First-principles data

Task: estimate the RPBE against the same mixture result for monoclinic Al₅CuNd₃ [P2/m] (compare: mixture).
Answer: ΔE_RPBE vs. competing-phase mixture 16 meV atom⁻¹